formula & space group & method & remark & calculated surface electronic gap from a semilocal exchange-correlation functional [eV] \\
\hline
monoclinic Pt₂Ca₆N & C2/m & a search for surface states (r²SCAN, from the crystal's gap and with no slab) & with no slab calculated & 0.00 \\
α-Ti₄Bi₂O₁₁ & - & a search for surface states (r²SCAN) & - & 2.45 \\
rhombohedral Y₃TlO₆ & R-3 & a search for surface states (r²SCAN) & may differ on a face or cut of like energy & 0.00 \\
tetragonal GaAgTe₂ & I-42d & a search for surface states (r²SCAN+rVV10) & may differ on a face or cut of like energy & 0.77 \\